electron-induced loss of a singly charged bromine cation from gas-phase PtOBr₂ leaving neutral PtOBr and 2 free electrons
functional: CCSD(T)//ωB97X-D3(BJ)
remark: not checked against measurements; includes a large, rough spin-orbit shift; a ground state's spin is unsure
thermodynamic threshold (T = 0 K): 13.29 eV

chlorine–molybdenum neutral-atom pair in isolation, lowest electronic state found, relative to the separated-atom limit
functional: scalar-relativistic Hartree-Fock
remark: not checked against measurements
pair potential V(r) at r = 1.2 Å: 52.06 eV
pair potential V(r) at r = 1.3 Å: 34.47 eV
pair potential V(r) at r = 1.4 Å: 22.77 eV
pair potential V(r) at r = 1.5 Å: 14.65 eV
pair potential V(r) at r = 1.6 Å: 8.905 eV
pair potential V(r) at r = 1.8 Å: 2.053 eV

Si–Si bond cleavage by aqueous F⁻ at the (100)-like SiH₂-Si edge site of the H-terminated Si10 cage cluster, 3 additional explicit water molecules, 1 M etchant, direct pathway without adduct formation
functional: PBE0-D3(BJ)/SMD//B3LYP-D4
remark: this method missed its lab check
Gibbs free energy of the reactant complex relative to the separated reactants at 25 °C: 33.1 kJ mol⁻¹
Gibbs energy at 25 °C of transition state 1 (Si–F formation with Si–Si scission) with respect to the infinitely separated reactants: 97.1 kJ mol⁻¹
G_rel of the intermediate after bond scission and attachment of a new group to the center (25 °C, reference: separated reactants): 79.7 kJ mol⁻¹
relative Gibbs energy of TS2 (Si-O formation and H transfer, 25 °C, separated reactants = 0): 104.0 kJ mol⁻¹
relative Gibbs energy of the post-reaction complex (25 °C, separated reactants as zero): 7.9 kJ mol⁻¹

anatase TiO2 with 1 Zn for Ti and 2 F for O in 8 formula units, lowest arrangement found, stress-free
functional: DFT (PBEsol)
remark: the same calculation in r2SCAN+rVV10 missed its lab check; these methods wrongly put other TiO2 phases below rutile
energy difference ΔE relative to the rutile structure: 5.5 meV per formula unit

methylated silica glass (SiCOH) with three Si atoms per methyl group (simulation cell Si₃₀C₁₀O₅₅H₃₀), one Ne atom, passing through the bottleneck of one cell (ring of 11 Si and 11 O), centred 1.74 Å from the nearest atom of the undeformed glass, tightest contact Ne to H at 2.16 Å
functional: r²SCAN+rVV10
remark: not checked against measurements; the glass is a bond-switching model
permeation barrier (highest point on the lowest-barrier path through the glass, relative to the free gas): 0.28 eV
diffusion activation energy ED (maximum along the most favourable pathway through the glass, measured from the most stable site): 0.41 eV
zero-point energy correction to the permeation barrier: 0.02 eV

amorphous Al₂O₃ surface bearing 7.2 OH groups per nm², reaction [C2H3O2]* + Mo(C6H6)2 → [C2H3O2]Mo(C6H6)* + C6H6 at a full inhibitor layer of acetic acid (bound by AcOH + OH* → C2H3O2* + H2O; 5.4 per nm²), less one molecule per cell,, surface cell area 1.11 nm²
functional: optB88-vdW//r²SCAN+rVV10
remark: not checked against measurements; a lower path may exist; from a constrained structure, not a true saddle; one patch of a glass that a learned potential made; the constraint may raise the top; the reference layer relaxed to a lower form; the slab has a lower form; the true top may be higher
ETS − EIS, with the adsorbed state as initial state (IS): 2.33 eV

hydrogen-passivated (2×1) reconstruction of the silicon (001) surface, outside the reaction site, reaction GeCl4(g) → GeCl3* + Cl* (dissociative adsorption) at the two atoms of one dimer (bare Ge and bare Ge), 2.36 nm² supercell
functional: transition-state theory on rev-vdW-DF2//r²SCAN+rVV10
remark: r2SCAN+rVV10 missed its lab check on barriers
log10 of the gas-surface reaction rate in s⁻¹ per free site at a reactant gas pressure of 1 Torr and 400 °C: 2.9
log10 of the gas-surface reaction rate in s⁻¹ per free site at a reactant gas pressure of 1 Torr and 600 °C: 2.6
log10 of the gas-surface reaction rate in s⁻¹ per free site at a reactant gas pressure of 1 Torr and 800 °C: 2.5
log10 of the gas-surface reaction rate in s⁻¹ per free site at a reactant gas pressure of 1 Torr and 1000 °C: 2.5
log10(k/s⁻¹) from the adsorbed state at 400 °C: 11.0
log10(k/s⁻¹) from the adsorbed state at 600 °C: 11.3

the aqueous cleavage of the Si-Si bond of Si(SiH3)2(OH)-SiH3 (a cluster model of silicon) by HF2⁻, 2 further explicit waters, etchant at 1 mol/L, associative path
functional: PBE0-D3(BJ)/SMD//B3LYP-D4
remark: this method missed its lab check; in ωB97M-V/SMD it lies below a neighboring minimum, so is no barrier from that side
Gibbs free energy of TS3 (H transfer) relative to the separated reactants at 25 °C: 64.9 kJ mol⁻¹

surface reaction CH₂CHC_ads → CHCHC_ads + H_ads on NiSi(111), Ni/Si termination
functional: harmonic transition-state theory on optB88-vdW//rev-vdW-DF2
remark: the same calculation in rev-vdW-DF2 missed its lab check on barriers
log10 kf(200 °C) in s⁻¹: 2.7
log10 kf(300 °C) in s⁻¹: 4.5
log10 kf(400 °C) in s⁻¹: 5.9
log10 kb (s⁻¹ per site, unit coverages) at 300 °C: 1.5

chlorine-on-oxygen substitutional defect in amorphous indium-gallium-zinc oxide (In:Ga:Zn molar ratio of 1:3:6), site: O, original coordination: 4 Zn (1.93, 1.98, 2.00, 2.11 Å)
functional: HSE06 (relaxed in HSE06)
remark: a learned potential made the glass; not checked against measurements; one site in one model
reaction energy for filling the oxygen vacancy with ½Cl₂ (charge state 0 → +1, Fermi level at the CBM, negative if favorable): -2.30 eV
reaction energy for filling the oxygen vacancy with ½Cl₂ (charge state +2 → +1, Fermi level at the CBM, negative if favorable): -3.50 eV

MeSO3H adsorbed on Si(100)-(2×1), with one H on each dimer atom, molecular adsorption, coverage 0.85 nm⁻²
functional: r²SCAN+rVV10
adsorption-induced deformation energy of the surface: 0.02 eV
ΔE_def of the adsorbate: 0.01 eV
E_int between the deformed adsorbate and surface: -0.45 eV
nonlocal dispersion component of E_ads: -0.24 eV

the reaction Mo(PhEt)* + O* → Mo* + cyclo[C(CH2CH3)CHCH(O)CHCHCH]* on Mo(111), PhEt: ethylbenzene
functional: RPBE//rev-vdW-DF2
remark: the saddle is only one stage's, and another may be higher; DFT didn't follow the whole path; an earlier saddle may be higher
activation energy relative to the separately adsorbed reactants: 2.78 eV

IrSi (Pnma, orthorhombic), 0.2 atomic percent excess iridium
functional: RPBE + dilute-defect thermodynamics
remark: the same calculation in r2SCAN missed its lab check on diffusion in compounds; the perfect crystal would probably distort at 0 K; the crystal distorts easily, so it may depend on the cell; may not be converged with the cell's size
effective activation energy of Si interstitial diffusion along the c axis at 300 °C (formation + migration): 4.28 eV

HfO2 (Pca21), Ni migration by the interstitial mechanism, path: the lowest for long-range travel along one line, charge +2
functional: r2SCAN meta-GGA
remark: not checked against measurements
migration barrier Em: 2.29 eV
activation volume for migration (positive when the barrier increases with pressure): -0.4 Å3

the reaction Ru(acac)* → Ru(CH3C(O)CHC(CH2)O)* + H* on Ru(10-11), acac: acetylacetonate
functional: harmonic transition-state theory on rev-vdW-DF2
remark: this method missed its lab check on barriers; close to its periodic image, so may depend on the cell's size; the barrier may be too low, as DFT didn't follow the whole path
log10 kf(200 °C) in s⁻¹: 10.2
log10 kf(300 °C) in s⁻¹: 10.6
log10 kf(400 °C) in s⁻¹: 10.9
log10 kb (s⁻¹ per site, unit coverages) at 300 °C: 5.4

amorphous InGaZnO4, O atom (bonded to 1 In and 3 Zn; 3.85 Å from the defect) at interstitial H (charge -1; as a hydroxyl; nearest metals Zn at 2.4 Å, Ga at 2.4 Å, Zn at 2.5 Å, In at 2.7 Å and In at 2.8 Å)
functional: HSE06 on r²SCAN geometries
remark: such values missed their lab check; a learned potential made the glass; metals trap two of the electrons, and in HSE06 such forms are almost never as stable as charge +1
oxygen-17 quadrupolar coupling C_Q: -1.53 MHz

alpha-cristobalite SiO₂ (101) surface, single silanol coverage 4.9 /nm², reaction O-Hf(MeCp)2(OMe)* + NH3 → O-Hf(MeCp)2(NH2)* + MeOH (co-reactant's ligand exchange; following O-H* + Hf(MeCp)2Me(OMe) → O-Hf(MeCp)2(OMe)* + CH4; the grafted Hf is bonded to one O of the surface), 1.63 nm² supercell
functional: RPBE//r²SCAN+rVV10
remark: not checked against measurements
adsorption energy prior to reaction, negative for binding: -0.14 eV
E_rxn (separated products vs. separated reactants): 0.52 eV
ΔE_rxn from the separated reactants to the separated products, at the most favourable site found: 0.34 eV
reaction energy ΔE, separated reactants → adsorbed products (before desorption): 0.38 eV
desorption energy of the volatile product: 0.15 eV

CaI⁺ + I + 2e⁻ channel in electron ionization of gaseous CaI₂
functional: B2GP-PLYP-D3(BJ)//ωB97X-D3(BJ)
remark: not checked against measurements
thermodynamic threshold (T = 0 K): 9.58 eV

4H-SiC, interstitial carbon, 4H polytype, charge -1, Cs symmetry, local vibrational mode: the highest of 4, mainly a stretch of C-C
functional: r2SCAN meta-GGA
modal kinetic energy fraction (one C at 1.43 Å from the defect C): 0.55
mode kinetic energy fraction on the defect C: 0.43
polar angle θ of the displacement relative to c (defect C): 42 °

perovskite SrTiO3 with 1 Zr for Ti in 4 formula units, (111) film at +2% biaxial strain, space group P1, pseudocubic axes a ≤ b ≤ c
functional: DFT-LDA
remark: not checked against measurements; for one orientation of the dopants; omits the quantum motion that keeps real SrTiO3 non-polar; includes local shifts around the defects
mean polar displacement Δ_Ti along a: 0.053 angstrom
average Ti polar off-centering along b: 0.057 angstrom
polar displacement parallel to c averaged over titanium sites: 0.090 angstrom

non-crystalline Al₂O₃ layer over a non-crystalline InGa₃Zn₂O₈ underlayer, O atom (bonded to 1 Al at 1.74 Å, 1 Ga at 1.85 Å and 1 Zn at 2.01 Å; 4.0 Å from the defect's centre; 1.1 Å into the amorphous InGa3Zn2O8 from the interface) at an O vacancy with added 2 H (charge +4; 1.1 Å into the amorphous Al2O3 from the interface) in a stack
functional: PBEsol ΔSCF on HSE06 geometries
remark: atoms' shifts narrowly missed their lab check; one small model of the interface; includes a wider rearrangement of the stack; atoms move off their sites; the passivant doesn't stay bonded at the defect
EB(O 1s, with defect) − EB(O 1s, same atom without defect): 1.01 eV
contribution of initial-state effects to the oxygen 1s XPS shift compared with the same atom without the defect: 0.73 eV
final-state relaxation contribution to the O 1s BE shift vs. the same atom with no defect: 0.28 eV

a-InGaO (In:Ga = 1:1), In atom (neighbours O at 2.12, 2.12, 2.14 and 2.27 Å; H at 1.78 and 2.34 Å; nearest metal Ga at 3.07 Å; 1.78 Å from the defect) at an O vacancy holding two H (charge 0; as two H on metals; the missing O was bonded to 2 In and 1 Ga; nearest metals Ga at 1.9 Å, In at 2.1 Å, In at 2.2 Å, Ga at 3.6 Å and In at 3.7 Å)
functional: r²SCAN ΔSCF
remark: not checked against measurements; a learned potential made the glass
In 3d chemical shift in binding energy, referenced to the average of all In sites in the defect-free film: -0.14 eV

Si(OH)₃–OSiH₃ + H2O (aqueous Si–O cleavage assisted by H₂SO₄, SiO₂ cluster model), associative mechanism, 3 additional explicit waters, preformed etchant complex at 1 mol/L
functional: PBE0-D3(BJ)/SMD//B3LYP-D4
remark: this method missed its lab check
Gibbs free energy of the reactant complex relative to the separated reactants at 25 °C: 12.0 kJ mol⁻¹
Gibbs free energy difference ΔG at 25 °C of transition state 1 (Si-O formation accompanied by H transfer) with respect to the sum of the isolated reactants: 69.3 kJ mol⁻¹
free energy of intermediate 1 (adduct) at 25 °C with respect to the separated reactants: 64.7 kJ mol⁻¹
Gibbs free energy of the second intermediate (adduct) relative to the separated reactants at 25 °C: 73.9 kJ mol⁻¹
relative Gibbs energy of the post-reaction complex (25 °C, separated reactants as zero): 28.7 kJ mol⁻¹

intermediate in the aqueous oxidation of the Si-Si bond of Si(OH)-Si at a corner of a ten-atom cage cut from silicon and capped with H, as on a (111) face (a cluster model of silicon) by HO2⁻, 3 further explicit waters, etchant at 1 mol/L, multistep oxidation; at this point: adduct
functional: ωB97M-V/SMD//B3LYP-D4
Si(central)–Si(leaving) Wiberg index: 0.89
IAO partial charge of the central Si: 0.83 e
IAO charge on the leaving Si: 0.15 e

production of SH⁻ plus SiF₂ by dissociative attachment of a free electron to vapor-phase SiF₂(SH)
functional: r²SCAN-D4//ωB97X-D3(BJ)
remark: not checked against measurements
thermodynamic threshold (T = 0 K): -0.13 eV

AlMe2Cl/Ge(111):H with one H on every top Ge atom, molecular adsorption, coverage 0.80 nm⁻²
functional: RPBE-D3//r²SCAN+rVV10
remark: not checked against measurements
adsorption energy relative to half a free dimethylaluminum chloride molecule, [AlMe2Cl]2: 0.06 eV

a-InGaZnO (In:Ga:Zn = 3:1:2), O atom (bonded to 2 In and 1 Ga; 2.81 Å from the defect) at an O vacancy holding two H (charge 0; as two H on metals; the missing O was bonded to 4 In; nearest metals In at 1.9 Å, In at 2.2 Å, In at 2.4 Å, In at 2.4 Å and Ga at 3.4 Å)
functional: HSE06 on r²SCAN geometries
remark: such values missed their lab check; a learned potential made the glass
oxygen-17 quadrupolar coupling C_Q: 5.24 MHz

bixbyite In₂O₃ (Ia3̄, cubic), complex formed by indium-site gallium and the hydrogen interstitial, charge +1, on the In site with 6 O at 2.13 to 2.23 Å, atom: In with 6 O at 2.16 to 2.21 Å, 2.3 Å from the defect
functional: r²SCAN ΔSCF
remark: such values missed their lab check, which had only other elements
In 3d core-level shift relative to the same site in the perfect crystal: 0.57 eV
In 3d core-level binding energy shift relative to the average over In sites in the perfect crystal: 0.58 eV
In 3d initial-state CLS vs. the equivalent site in defect-free bulk: 0.57 eV
ΔEB(In 3d) due to final-state effects (vs. the same site in the pristine host): 0.00 eV

an extra In atom in amorphous silicon oxycarbide with 9% C and no H, mean over cells' lowest sites
functional: HSE06 on r²SCAN geometries
remark: not checked against measurements; the glass is a bond-switching model; charge or spin leaves the guest in some cells
ε(+/0) − Ev: 4.47 eV

a-InGaZnO (In:Ga:Zn = 1:3:2), In atom (bonded to 6 O at 2.09 to 2.26 Å), melt-quench model no. 4, without defects
functional: r²SCAN with semicore states
remark: such values missed their lab check, which had only other elements; a learned potential made the glass
¹¹⁵In nuclear quadrupole coupling constant (C_Q): -143 MHz

InP (F4̄3m, cubic), decohesion at a (110) layer of interstitial hydrogen atoms, cleavage between two atomic planes spaced 2.09 Å, exposing In and P on each face, electrically neutral cell, H areal density in the plane 4.05 atoms/nm² or 1 per primitive mesh
functional: r2SCAN meta-GGA
remark: on a k-mesh that may miss the band edges
theoretical Eg (rigid opening δ = 2.2 Å): 0.00 eV

clean (101̄0) facet of GaN, etch step *Ga + *NH2 + HF(g) → *Ga-F + NH3(g) (HF turning NH2 into NH3; once the site has reacted with 2 HF), cell area 0.99 nm²
functional: r²SCAN+rVV10
theoretical thin-slab energy gap before the reaction step, taking surface states into account: 2.03 eV
theoretical thin-slab band gap including surface states at the transition state: 1.90 eV
theoretical Eg (thin slab with surface states, after the step, any gaseous product desorbed): 1.74 eV